DFT results

With DFT-LDA, we obtain for a parallel bilayer of GaSe-type AlS sliding from AbbA BccB to AbbA CaaC stacking (stacking order: bottom → top, anions: uppercase) (remark: not checked against measurements) a 2D elastic stiffness c11 (single layer) of 89.9 N/m and a 2D elastic stiffness c12 (single layer) of 22.6 N/m.
With r2SCAN+rVV10, we obtain for a bilayer of α-In2Se3-type Al2Se3 (fourfold side down) on α-In2Se3-type Al2Se3 (fourfold side up) sliding from AcBbA BcCaB to AcBbA CaAbC stacking (sites lettered from the bottom, anions in capitals) (remark: not checked against measurements) a 2D elastic stiffness c11 (single layer) of 108.7 N/m and a 2D elastic stiffness c12 (single layer) of 34.4 N/m.